DFT results

Within DFT-PBEsol, GeSi3O8 [C2] (-0.8% uniaxial strain along [100]) is found to have a unit-cell edge length a of 7.022 Å, a unit-cell parameter b of 7.078 Å, a lattice parameter c of 6.970 Å, a mass per unit volume of 2.731 g/cm³, a nearest-neighbor distance averaged over all atoms of 1.644 Å and a smallest first-neighbour distance of oxygen of 1.630 Å.